α-GaN, vacancy-B pair (Vac_Ga–B_Ga), charge -2, spin 1/2, about C1 symmetry, nucleus: B with 4 N at 1.60 to 1.66 Å, part of the defect, 1.6 Å from the atom with the most spin; HSE (remark: in a test radical the isotropic part was over 25% off the all-electron value); a_iso(¹¹B) -22.9 MHz; b(¹¹B) (A∥ = a + 2b) 2.89 MHz
β-Si3N4(0001) with 6.0 NH2 and 6.0 NH per nm², etch step (*N)2(*NH)SiF + HCl(g) + NH3(g) → (*N)2SiClF···*NH2 + NH3(g) (HCl adding across the Si-N back bond (to *NH), with NH3 as the proton's relay), 1.50 nm² cell; HSE06-D3(BJ)//r²SCAN+rVV10 (remark: not checked against measurements); E_rxn (non-interacting products minus non-interacting reactants) 0.77 eV; E(adsorbed products) − E(separated reactants) 0.35 eV; desorption energy of the gas-phase product 0.41 eV
a-HfO2 with a surface OH coverage of 6.7 per nm², reaction Ru(tmm)(CO)3 → Ru(tmm)(CO)2* + CO (Ru(tmm)(CO)3 = tricarbonyl(trimethylenemethane)ruthenium) at a full inhibitor layer of aniline (bound by aniline + OH* → C6H6N* + H2O; 4.2 per nm²), less one molecule per cell,, 1.19 nm² slab cell, gas phase at 10 Pa; transition-state theory on optB88-vdW//r²SCAN+rVV10 (remark: not checked against measurements; from a constrained structure, not a true saddle; one patch of a glass that a learned potential made; with estimated vibrations); Arrhenius E_a of the reaction from the adsorbed state at 250 °C 2.36 eV; log10 of the first-order rate constant for reaction of the adsorbed species, in s⁻¹, at 250 °C -9.5; log10 of the reaction probability per impingement at T = 250 °C -21.4
reaction SiClI2* → SiClI* + I* on Si-terminated ZrSi2(021) (axes c < a < b); harmonic transition-state theory on RPBE//rev-vdW-DF2; log10 of the rate constant of the forward reaction in s⁻¹ at 200 °C 10.2; log10 of the rate constant of the forward reaction in s⁻¹ at 300 °C 10.6; log10 of the rate constant of the forward reaction in s⁻¹ at 400 °C 11.0; log10(k_rev/s⁻¹) at 300 °C, per site at unit coverages 1.7
amorphous SiO2 with 4.1 OH per nm², Cl atom (in Cl2Zr; bonded to Zr; one of 2 alike) of the adsorbed product of the step O-H* + O-ZrCl3* → (O)2ZrCl2* + HCl (earlier: ZrCl4 binds at O-H and loses Cl as HCl), coverage 0.69 per nm²; HSE06 ΔSCF on r²SCAN+rVV10 geometries (remark: not checked against measurements; one small patch, and a learned potential made the glass; the surface is metastable, as it has a lower form; the product may have lower forms); E_B(Cl 2p3/2) − E_B(Cl 2p3/2, Cl bonded to Zr in ZrCl4 gas) -0.78 eV
clean Cu(111), inhibitor layer of pyrrole (bound by pyrrole → C4H4N* + ½ H2), surface cell area 1.48 nm²; r²SCAN+rVV10 (remark: this method missed its lab check on layers' densities and losses; the full layer is unfavourable at 200 °C and 100 Pa); reaction energy per molecule for raising the grafting density from 3.4 to 4 nm⁻² -0.14 eV; reaction energy per molecule for raising the grafting density from 4 to 4.7 nm⁻² 0.39 eV
Co(cyclo[C(CHCH3)CHCHCHCH]) adsorbed on Co(0001); rev-vdW-DF2; nearest-neighbor distance from adsorbate Co to surface Co 2.19 Å; nearest-neighbour C_ads–Co_surf distance 2.06 Å; Co–C bond length in the adsorbate 1.96 Å; length of the longest C-C bond within the adsorbed species 1.52 Å
the gas-phase dissociative ionization e⁻ + TaF5(OMe2) → TaF4(OMe2) + F⁺ + 2 e⁻; PBE0-D3(BJ)//ωB97X-D3(BJ) (remark: not checked against measurements); thermochemical threshold at 0 K 23.59 eV